Calculated properties

Formula, System, Method, Remark, Average S-Hf distance in the surface bonds [Å], Mean qB of the largest adsorbed fragment of each molecule [e], Dipole moment change per cell with respect to the uninhibited surface (positive end outward = positive) [e Å]
amorphous HfO2 film surface with an areal OH density of 6.7/nm², "full inhibitor layer of CF3C2H4SH (bound by CF3C2H4SH + OH* → C3H4SF3* + H2O), lateral cell area 1.19 nm², 3.3 molecules per square nanometre", r2SCAN+rVV10, one patch of a glass that a learned potential made, 2.66, -0.61, -0.73